Calculated properties

Q: What does r2SCAN give for sodium on the aluminum sublattice at a threading screw dislocation with b = [0001] in AlN (aluminum nitride) (space group No. 186) (pure screw, b = [0001] along its own line, minimum-energy core found, single defect in a cell 10.0 Å long along the line)?
A: The dNN(Na) at the dislocation core, q = -2 is 2.43 Å, the Löwdin atomic charge of Na at the dislocation core (defect charge state -2) is 0.82 e, the core-centre distance of the minimum-energy site, charge -2 is 1.7 Å and the excess Voronoi cell volume in the defect-free core at its preferred segregation site (charge state -2) is 18.8 %.